Simulation summary

hexagonal ScCo3B2 [P6/mmm, hexagonal] by DFT-r2SCAN (remark: metallic, and in good metals electrons carry most of the heat) => K/G 1.57, longitudinal wave speed cL 7.91 km s⁻¹, transverse acoustic velocity 4.65 km s⁻¹, average elastic wave velocity vm 5.15 km s⁻¹, Debye temp. 709 K, minimum lattice thermal conductivity 2.0 W m⁻¹ K⁻¹
HfCu2 [I4/mmm] by DFT-r2SCAN => density of electronic states at εF 0.47 per eV per atom